HfAl2O5 glass, reaction Al-O + NH3 → Al-NH2 + H-O of one molecule with one Al-O bond, scission of one typical 1.79 Å bond, first shell of attacked Al: 4 O, of departing O: 1 Al + 2 Hf, O-centered angles involving this bond 120° and 128° by rev-vdW-DF2 on r2SCAN+rVV10 geometries (remark: barely checked against measurements; a learned potential made the glass; other bonds change too; probably about 0.2 eV too low, to judge by coupled cluster on molecules; the search is unsure in glasses with a metal; the attacked bond doesn't fully break; a higher saddle may lie on the way) → transition state energy E_TS (referenced to the free gas and pristine glass) 2.93 eV
reaction CoCp(CO)* → Co(Cp)* + CO* on Co/Si-terminated CoSi2(110) by harmonic transition-state theory on optB88-vdW//rev-vdW-DF2 (remark: the same calculation in rev-vdW-DF2 missed its lab check on barriers) → log10 k_f(200 °C) in s⁻¹ 7.0, log10 k_f(300 °C) in s⁻¹ 8.0, log10 k_f(400 °C) in s⁻¹ 8.8, log10 k_b (s⁻¹ per site, unit coverages) at 300 °C 5.2